{"formula": "C", "sg": "Fd-3m", "case": "Mg on C's site next to interstitial H, charge 0, Cs symmetry, atom: the defect's H, with 1 C and 1 Mg as neighbours", "xc": "DFT-r2SCAN", "remark": "may depend on the cell's size and k-points", "bond angle θ(C-H-Mg) [degrees]": 144}